Compound; Symmetry; Case; Method; Remark; Result
alpha-cristobalite germanium(IV) oxide; No. 92; (001) surface plane, slab thickness = 11.0 Å; PBE; -; "average nearest-neighbour interatomic distance 1.755 angstrom; film thickness (nucleus to nucleus) 10.57 angstrom; separation of the closest pair of atoms 1.661 angstrom"
intermetallic Fe₃Co₂; -; slab cut parallel to the (0001) plane, ~8 Å slab cut parallel to {111} of the cubic parent structure, with Pt occupying the outermost Co sites; PBE; -; "average nearest-neighbour interatomic distance 2.445 angstrom; geometric thickness (center to center of the outermost atoms) 7.469 angstrom; distance from a substituent to the closest unsubstituted atom of the slab 2.469 angstrom"
ZnWO4; C2/c; sheet, 3 layers; rVV10; -; "average nearest-neighbour interatomic distance 1.868 angstrom; geometric thickness (center to center of the outermost atoms) 17.21 angstrom; avg. interlayer spacing 6.360 angstrom"
ordered W₀.₇₅Mo₀.₂₅; No. 71; (010) surface plane, slab thickness = 4.5 Å; PBE; -; "average nearest-neighbour interatomic distance 2.607 angstrom; film thickness (nucleus to nucleus) 2.111 angstrom; separation of the closest pair of atoms 2.605 angstrom"
β-cobalt metal; -; (110) surface plane, slab thickness = 9.8 Å; PBE; doubtful; "average nearest-neighbour interatomic distance 2.361 angstrom; film thickness (nucleus to nucleus) 8.308 angstrom; separation of the closest pair of atoms 2.332 angstrom"
hexagonal lanthanum trichloride; -; (0001) surface plane, slab thickness = 8.8 Å; PBE; -; "average nearest-neighbour interatomic distance 2.813 angstrom; film thickness (nucleus to nucleus) 7.053 angstrom; separation of the closest pair of atoms 2.782 angstrom"
hcp Al; P63/mmc; (11-20) surface, 10.0 Å film; PBE; -; "average nearest-neighbour interatomic distance 2.768 angstrom; film thickness (nucleus to nucleus) 8.350 angstrom; separation of the closest pair of atoms 2.753 angstrom"
scandium indium nitride (Sc₂InN₃); No. 71; (001) surface plane, slab thickness = 14.4 Å; PBEsol; -; "average nearest-neighbour interatomic distance 2.175 angstrom; film thickness (nucleus to nucleus) 12.84 angstrom; separation of the closest pair of atoms 2.120 angstrom"
tantalum tungsten carbide (TaWC); No. 156; (11-20) surface plane, slab thickness = 7.7 Å; PBEsol; -; "average nearest-neighbour interatomic distance 2.089 angstrom; film thickness (nucleus to nucleus) 6.179 angstrom; separation of the closest pair of atoms 2.033 angstrom"
δ′-niobium(III) nitride; No. 194; (10-10) surface plane, slab thickness = 10.2 Å; LDA; -; "average nearest-neighbour interatomic distance 2.139 angstrom; film thickness (nucleus to nucleus) 8.971 angstrom; separation of the closest pair of atoms 2.105 angstrom"
CoNiGeSi; Pmm2; (110) surface, 8.9 Å film; r2SCAN; -; "average nearest-neighbour interatomic distance 2.316 angstrom; separation of the closest pair of atoms 2.266 angstrom"
nickel; No. 225; (110) surface plane, slab thickness = 9.8 Å; PBEsol; -; "average nearest-neighbour interatomic distance 2.382 angstrom; film thickness (nucleus to nucleus) 8.368 angstrom; separation of the closest pair of atoms 2.353 angstrom"
titanium(III) nitride; No. 194; (10-10) surface plane, slab thickness = 5.0 Å; PBEsol; -; "average nearest-neighbour interatomic distance 2.013 angstrom; film thickness (nucleus to nucleus) 3.600 angstrom; separation of the closest pair of atoms 1.994 angstrom"
half-Heusler TiPtGe; F-43m; (110) surface, 8.4 Å film; PBEsol; -; "average nearest-neighbour interatomic distance 2.500 angstrom; film thickness (nucleus to nucleus) 6.326 angstrom; separation of the closest pair of atoms 2.474 angstrom"
TiNbRu2; Fm-3m; (110) surface, 6.6 Å film; PBE; -; "average nearest-neighbour interatomic distance 2.647 angstrom; film thickness (nucleus to nucleus) 4.518 angstrom; separation of the closest pair of atoms 2.579 angstrom"
intermetallic NaTh₃; No. 221; (111) surface plane, slab thickness = 5.7 Å; r2SCAN; -; "average nearest-neighbour interatomic distance 3.364 angstrom; separation of the closest pair of atoms 3.266 angstrom"